crystal, space group, method, remark, density of states within about 0.4 eV of the Fermi level [states/eV per atom]
MoS₂Se₂Ta, P-6m2, r2SCAN, doubtful, 0.374